| Crystal | Method | Remark | Energy at the step's foot relative to the terrace [eV] |
|---|---|---|---|
| isolated Al adatom at an Ta-alloyed B-type step edge on Al(111) (Ta in alternate edge sites) | DFT-PBEsol | the added element's arrangement is assumed | -1.240 |
| single Hf adatom at a type-A step edge (square microfacet) of Cu(111) | DFT-PBEsol | the adatom is metastable, as it's lower once it enters or rearranges the surface | -1.139 |
| isolated Cr adatom at the B-type step (triangular microfacet) on Pd(111) | RPBE | the adatom is metastable, as it's lower once it enters or rearranges the surface; the slab's magnetism may be an artefact | -0.785 |